Calculated properties

At the PET-OMat-S (machine-learned potential) level, AgCu2Li10Zn in C2 shows an energy of formation of -0.07 eV/atom.
At the SevenNet-0 (machine-learned potential) level, KNaMnH6 in F-43m shows an energy of formation of -0.10 eV/atom.
According to MS0, InPt2SbTi2 in I-42d has an energy of formation of -0.93 eV/atom.
According to PET-MAD-S 1.6 (machine-learned potential), As2Ga3P in C2221 has an energy of formation of -0.46 eV/atom.